crystal	space group	system	method	remark	result
monoclinic HfO2	P21/c	interstitial O, charge -1, spin 1/2, about C1 symmetry, nucleus: O with 2 O at 2.03 to 2.30 Å and 3 Hf at 2.10 to 2.35 Å, part of the defect and with the most spin	DD-PBE0 on HSE06 geometries	this charge is never the stable one	¹⁷O hyperfine coupling (Axx + Ayy + Azz)/3 -52.3 MHz; axial component of the ¹⁷O hyperfine tensor, (A∥ − A_iso)/2 -96.7 MHz; ¹⁷O quadrupole coupling constant -8.71 MHz; local spin population from Voronoi analysis 0.594 electrons
the gas-phase dissociative electron attachment e⁻ + V(NH2)4 → V(NH2)3 + NH2⁻	-	-	B2GP-PLYP-D3(BJ)//ωB97X-D3(BJ)	not checked against measurements	thermodynamic energy threshold E_thr at 0 K 2.80 eV
a-Al2O3 with an OH site density of 7.2 sites/nm²	-	reaction C3H9Si* + H2 → C3H10Si + H* at a full inhibitor layer of hexamethyldisilazane (bound by SiMe3(NHSiMe3) + H* → SiC3H9* + SiC3H11N; 2.7 per nm²), cell footprint 1.11 nm², gas pressure set to 10 Pa	transition-state theory on r2SCAN+rVV10	this method missed its lab check on layers' densities and losses; one patch of a glass that a learned potential made; the slab has a lower form; with estimated vibrations	log10 of the pre-exponential factor for the reaction from the adsorbed state in s⁻¹ at 250 °C 10.5; base-10 logarithm of the unimolecular rate constant from the adsorbed state in s⁻¹ at 250 °C -11.1
aqueous cleavage of the Si-Ge bond of Si(OSiH3)3-GeH3 (a cluster model of SiGe under its native oxide) by water	-	alternative direct route with no adduct rather than the lowest route found, in neat water with 3 additional explicit waters	LC-ωPBE-D3(BJ)/SMD//B3LYP-D4	this method missed its lab check; ωB97M-V's barriers for Ge and SiGe are far above those from measured etch rates	free energy of activation ΔG_act (25 °C, max. rise from reactants or any prior minimum) 108.9 kJ mol⁻¹
H2O adsorbed on the (010) surface of NiSi with mixed Ni/Si termination (lattice parameters b < a < c)	-	-	rev-vdW-DF2	this method missed its lab check	adsorption energy E_ads (negative = bound) -0.60 eV
aqueous [Co(C3H4N2)(OH)(H2O)4]⁺	-	octahedral, quartet, ligand bound by 1 ring N, protonated at ring N; ligand, in any protonation state: pyrazole	ωB97M-V/SMD//B3LYP-D4 with 12 explicit outer waters	-	summed IAO partial charge of the outer waters 0.17 e
HfZrO4	P-1	H on O's site, an ordered alloy, on the 2i site with 1 Hf + 2 Zr + 1 O neighbours at a mean 2.20 Å	DD-RSH-CAM	the carriers may be the host's own; a charge may not be stable; this method missed its lab check	E(+/0) - E_VBM 5.82 eV; E_CBM - E(+/0) 0.70 eV; E(0/−) - E_VBM 5.97 eV; E_CBM - E(0/−) 0.55 eV
O interstitial in amorphous In-Ga-Zn-O (In:Ga:Zn = 3:1:1)	-	at a site where it rests at charge 0 as a peroxide ion, with O bonded to Zn at 1.96 Å, In at 2.22 Å, In at 2.26 Å, and O bonded to Ga at 2.03 Å, Zn at 2.05 Å, In at 2.59 Å	DD-PBE0	a learned potential made the glass; not checked against measurements, and a related check on crystals missed; one site in one model	E_CBM - E(0/2−) 1.20 eV; E(0/2−) - E_VBM 1.80 eV
the aqueous equilibrium [Cu(H2O)4]⁺ + C3H10N2 ⇌ [Cu(C3H10N2)(H2O)]⁺ + 3 H2O	-	ligand, in any protonation state: 1,3-diaminopropane	ωB97M-V/SMD//B3LYP-D4 with 12 explicit outer waters	this method missed its lab check; the method's mean absolute error on like measurements is 1.8 log units	decadic logarithm of the complexation constant at 25 °C 7.2; standard reaction free energy ΔG° at 25 °C -40.8 kJ mol⁻¹
CaZn2	P63/mmc	r2SCAN-optimized geometry	LAK + Boltzmann transport with a constant mean free path	not checked against measurements	orbital MR (B ⊥ I, Bλ = 100 T nm, three-axis average) 2.4 %; orbital MR (B ⊥ I, Bλ = 1000 T nm, three-axis average) 54 %; ordinary (orbital) longitudinal magnetoresistance averaged over three axes at a field–mean-free-path product of 100 T nm 1.0 %; ordinary (orbital) longitudinal magnetoresistance averaged over three axes at a field–mean-free-path product of 1000 T nm 15 %
gas-phase EI fragmentation pathway CHCl + e⁻ → CCl + H⁺ + 2e⁻	-	-	CCSD(T)//ωB97X-D3(BJ)	a ground state's spin is unsure; spin-contaminated	thermodynamic energy threshold E_thr at 0 K 16.90 eV
bare (110) face of tungsten	-	reaction Mo(NtBu)2(NMe2)2 → Mo(NtBu)2(NMe2)* + NMe2* (Mo(NtBu)2(NMe2)2 = bis(tert-butylimido)bis(dimethylamido)molybdenum) at a full inhibitor layer of bis(dimethylamino)dimethylsilane (bound by SiMe2(NMe2)2 → SiC4H12N* + C2H6N*; 1.3 per nm²), less one molecule per cell,, cell footprint 1.48 nm², gas pressure set to 10 Pa	transition-state theory on rev-vdW-DF2//r2SCAN+rVV10	not checked against measurements; an unconfirmed saddle; the inhibitors move aside, over an unknown barrier; with estimated vibrations	log10 of the net rate per site in s⁻¹ at 150 °C, ignoring competing reactions 4.2; log10 of the net rate per site in s⁻¹ at 250 °C, ignoring competing reactions 4.1; log10 of the net rate per site in s⁻¹ at 350 °C, ignoring competing reactions 4.1
(Li, Si)-codoped w-GaN with Li on 4.17% and Si on 8.33% of cation sites	-	fully relaxed, single Ga42Si4Li2N48 SQS, single domain	DFT (LDA)	the same calculation in r2SCAN+rVV10 missed its lab check	d33 2.8 pm/V; d31 -1.5 pm/V; d15 -3.3 pm/V; d33,f (clamped film, along c) 2.09 pm/V
bare (0001) face of ruthenium	-	tetrakis(dimethylamido)hafnium adsorbed on a full inhibitor layer of trimethylamine (bound by NMe3 → C3H8N* + ½ H2; 3.2 per nm²), less one molecule per cell,, 1.57 nm² of surface per supercell	rev-vdW-DF2//r2SCAN+rVV10	not checked against measurements	non-dissociative adsorption energy (negative if bound) -0.87 eV
B-doped wurtzite GaN with B on 4.17% of cation sites	-	(0001) thin film under -2% biaxial strain, one quasirandom Ga46B2N48 supercell, monodomain state	DFT (LDA)	not checked against measurements	stress-form piezoelectric constant (e33) 0.56 C/m²; stress-form piezoelectric constant (e31) -0.65 C/m²; stress-form piezoelectric constant (e15) -0.41 C/m²; effective e31 of a clamped film -0.78 C/m²
coherent epitaxial Zn film on Ta(110)	-	-	rev-vdW-DF2	the same calculation in r2SCAN+rVV10 missed its lab check on wetting	incremental formation energy per atom of layer 1 vs. unstrained bulk metal (negative values indicate wetting) -0.53 eV; layer 2 addition energy per atom, relative to the equilibrium bulk metal -0.01 eV; layer 3 addition energy per atom, relative to the equilibrium bulk metal 0.02 eV; change in surface energy on adding the first monolayer, relative to the bulk metal -1.11 J m-2; cohesive energy per atom of the first monolayer on the substrate, including film–substrate bonding, vs. free atoms (positive = bound) 1.64 eV; energy per atom for the first ML to go subsurface, under the outermost substrate layer 1.12 eV